{"formula": "clean GaN(10-10) slab", "case": "F atom (bonded to Xe) of intact adsorbed XeF2, coverage 1.01 per nm²", "xc": "r2SCAN+rVV10", "remark": "at best metastable, as a reacted form is lower", "bond length F-Xe [Å]": 1.99, "height above the adsorbate-free surface's top heavy atom [Å]": 3.6}